{"formula": "Sr2RuSnO6", "sg": "I4/m, tetragonal", "case": "under biaxial strain of +1% in the (100) plane, other dimensions fixed", "xc": "GGA-PBE", "remark": "not the ground state", "density of states N(E) averaged over approximately EF ± 0.2 eV [states/eV per atom]": 0.410, "spin polarization near the Fermi level [%]": -99.17, "maximum local spin moment [Bohr magnetons]": 1.420, "E_strain [meV per atom]": 2.364, "avg. in-plane stress (+ = tension) [GPa]": 3.249}